First-principles data

At the DFT (PBEsol) level, a neutral Se self-interstitial in tetragonal Zn2Hg2Se3Te (P-4m2) (pure-element reservoirs, 32-atom supercell) (remark: doubtful: the cell, or its vacuum, may be too small for this result) shows a formation energy of 1.15 eV.
According to hybrid DFT (HSE06), a neutral H interstitial in Sn2Ge5C (Pm) (32-atom cell, from the pure elements) (remark: doubtful: it includes the strain energy of another functional's geometry) has a formation energy of -0.22 eV.